Calculated properties

Within optB88-vdW, the Sb_Si defect (4-fold site) in calcium rhodium aluminum silicide Ca2Rh4AlSi3 [C222, No. 21] (1 in 9) is found to have a density of states within about 0.4 eV of the Fermi energy of 0.444 states/eV per atom.